Simulation summary

compound	space group	case	functional	remark	result
Ti₂In₅	P4/mbm	Nb dopant on a Ti site (Nb(Ti)), 1 out of 8	BLYP	doubtful: it includes the strain energy of another functional's geometry	energy of substitution 0.36 eV
Ga6Al2NP7	Pm	neutral Ga vacancy (site 4 of 6), 32-atom cell	PBEsol	-	maximum site-projected spin moment 0.234 Bohr magnetons
Sn3Ge5	Cm	Sb substituting for Sn (site 3 of 3), 1 in 12	r²SCAN	-	lattice parameter a 15.79 Å; unit cell dimension b 4.256 Å; cell length c 7.369 Å; avg. dopant–NN distance (4 neighbors) 2.747 Å; volumetric strain based on volume per atom 0.517 %
SrSiAs₂	-	slab cut parallel to the (110) plane, around 10 Å in thickness, indices relative to the ordered structure's axes, outermost As exchanged for Bi	HLE16	-	IP 5.09 eV
Cd₂ZnSeTe₂	Cmc2₁	(010) surface, 11.4 Å thick film	PBEsol	-	computed direct gap Eg,dir 1.300 eV
chromium disilicide	Fddd	(001) surface, 10.5 Å thick film	r²SCAN	-	surface energy σ 1.58 J/m^2
cubic boron nitride	-	Pb dopant on a B site (Pb(B)), 1 out of 27	HSE06	doubtful: it includes the strain energy of another functional's geometry	energy of substitution 17.40 eV
Ti13Nb3	Amm2	Mo substituting for Ti (site 1 of 7), 1 in 26	HSE06	-	energy of substitution -0.16 eV
CaCu₄Zn₂	-	slab cut parallel to the (101) plane, around 8 Å in thickness, indices relative to the ordered structure's axes, outermost Cu exchanged for Mn	r²SCAN	-	magnetic moment 1.21 μB per atom
BaCoSi₂	Pmmn	(100) surface, 3.9 Å thick film	r2SCAN+rVV10	-	electronic density of states near the Fermi level (within about 0.2 eV) 0.795 states/eV per atom
Sr₃GeO	Pnma	Se dopant on a Ge site (Se(Ge)), 1 out of 8	r²SCAN	-	lattice parameter a 7.250 Å; unit cell dimension b 10.08 Å; cell length c 7.099 Å; avg. dopant–NN distance (8 neighbors) 3.323 Å; volumetric strain based on volume per atom 0.559 %
ordered Ba₀.₅Sr₀.₅NiPb₃	Amm2	-	HSE06	-	volume per atom 27.6 Å³/atom
ScRh₆Ga₅	Cmmm	-	r²SCAN	-	E_form -0.85 eV atom⁻¹
Sc₂Zr₃N₄	P-3m1	-	PBEsol	-	frequency of the lowest Γ-point optical mode (negative values denote imaginary frequencies) 49.19 cm^-1
ordered RbAsS₀.₅Se₁.₅	P1	Ge dopant on an As site (Ge(As)) (site 1 of 2), 1 out of 8	HSE06	-	lattice parameter a 6.774 Å; unit cell dimension b 6.855 Å; cell length c 7.035 Å; avg. dopant–NN distance (4 neighbors) 2.495 Å; volumetric strain based on volume per atom 0.848 %
Mg4PdBi	-	(001) film, about 10 Å thick (on the ordered crystal's own axes)	HSE06	-	computed electronic band gap 0.00 eV
ordered Hf₀.₂₅Zr₀.₇₅Se₃	Cm	-	HSE06+D3	-	volume per atom 24.1 Å³/atom
LaTaN2O	P21/m	(010) surface, 3.9 Å film	PBEsol	-	IP 4.24 eV
ordered AlP₀.₅Sb₀.₅	Pmn2₁	-	SCAN	doubtful: it includes the strain energy of another functional's geometry	E_form -0.42 eV atom⁻¹
MgYPdAu	F-43m	(110) surface, 7.2 Å thick film	r²SCAN	-	electronic density of states near the Fermi level (within about 0.2 eV) 0.609 states/eV per atom
Zr₅FePt₂	Pbam	(100) surface, 10.7 Å thick film	r²SCAN	-	electronic density of states near the Fermi level (within about 0.2 eV) 0.750 states/eV per atom
Zr₂Ti₂Zn₂GaSi	C222	-	vdW-DF3-opt2	-	electronic density of states near the Fermi level (within about 0.4 eV) 0.716 states/eV per atom
Co2Al5	P63/mmc	Pt substituting for Co (12-fold site), 1 in 8	revTPSS	doubtful: it includes the strain energy of another functional's geometry	energy of substitution -0.76 eV
LaSeO₃F	P2₁/m	-	r2SCAN+D3(BJ)-ATM	-	E_form -2.55 eV atom⁻¹